compound & space group & system & method & remark & result \\
\hline
PdS$_{32}$Y$_{16}$Zn$_7$ & P-43m, No. 215 & - & r2SCANh & the magnetic order is undecided & magnetic moment 0.04 μB/atom \\
MgNi2Si2 & I4/mmm & (102) surface, no spin & r2SCAN & - & surface energy 1.37 J/m2 \\